{"compound": "Mg2CdSeS2", "space_group": "Cmc21", "system": "point defect Ag_Cd", "method": "the study of a defect in HSE06 (with r2SCAN+rVV10's lattice and size correction)", "EC − ED (HSE06) [eV]": 3.18, "acceptor transition level of the defect above the valence band maximum (HSE06) [eV]": 1.04, "HSE06 ionization energy of the deepest defect level, measured from the nearer band edge [eV]": 1.04}
{"compound": "Hf2ZrNi4Si4", "space_group": "Immm", "system": "point defect Li_i", "method": "DFT-r2SCAN", "binding energy Eb of one inserted Li atom [eV]": -2.87, "voltage on addition of one Li atom [V]": -2.87, "volume change on inserting one Li atom [Å³]": 10.7, "Δμ_tot of the cell upon incorporation of a single Li atom [Bohr magnetons]": 0.00}